First-principles data

optB86b-vdW gives GaOF [P41212, No. 92] a volume of 11 A^3/atom.
DFT (r2SCAN) gives the (10-11) surface plane of NaBaBi [P-62m, No. 189] a surface energy per unit area of 0.5 J m⁻².